When ruthenium on the silicon site (Ru_Si) in 4H-silicon carbide (space group P63mc) (substitution at the 2b Wyckoff site, 4-fold coordinated by carbon, mean distance 1.89 Å, chemical potentials set to those of the pure elements) is calculated with rev-vdW-DF2 with HSE06 band edges (remark: not checked against measurements), the defect formation energy at mid-gap is 4.09 eV and the most stable charge state with the Fermi level at midgap is 0.00 e.
We ran DFT-HSE06 on Si on La's site in cubic La2O3 (space group Ia-3) (on the 24d site with 6 O neighbours at a mean 2.45 Å, with the pure elements as reservoirs) (remark: a hybrid suits this metal reservoir poorly; not checked against measurements) and found that its defect formation energy at mid-gap is 2.53 eV, its most stable charge state with the Fermi level at midgap is 1 e and its E_form at the VBM (q = +1) is 0.06 eV.